[HSE06] orthorhombic hafnia (HfO₂) in #29, substitutional In impurity at the Hf site (In_Hf), total magnetic moment 0 μB for q = -1 and 1 μB for q = -2 (remark: one charge is never the lowest (negative U); the host itself traps this carrier about as well): ε(2-/1-) − E_v = 6.04 eV, E_c − ε(2-/1-) = 0.05 eV
[HSE06] ordered Hf₀.₅Zr₀.₅O₂ in #4, substitutional Zn impurity at the Hf site (Zn_Hf), alloy with ordered site occupancies (remark: the host's gap may be too narrow): ε(0/2+) − E_v = 1.13 eV, E_c − ε(0/2+) = 4.60 eV